ZrRuSb [P63mc] (element: Sb) was studied in PBEsol, harmonic, where its PBEsol rms displacement of Sb along one axis at 298 K equals 0.076 Å.
Within PBEsol, harmonic, LiBeSb [F-43m, #216] (element: Sb) is found to have a PBEsol rms displacement of Sb along one axis at 298 K of 0.076 Å.